Simulation summary

crystal, space group, method, result
Rb3BrClF, "P2_1/m, No. 11", r2SCAN+rVV10, effective hole mass parallel to b 3.1 m0; mh* at 13° from [101] 28 m0; mh* at 8° from [10−1] 46 m0
Cu5Rb3O4, "P2_1/c, No. 14", r2SCAN, effective hole mass parallel to b 5.0 m0; mh at 3° to [100] 6.1 m0; mh* (3° from c*) 19 m0
C11H13FO4, C2, r2SCAN+rVV10, effective hole mass parallel to b 3.0 m0; mh* (6° from c*) 39 m0
BeAgSrF5, "Cmcm, No. 63", r2SCAN, mh* (∥ c) 1.7 m0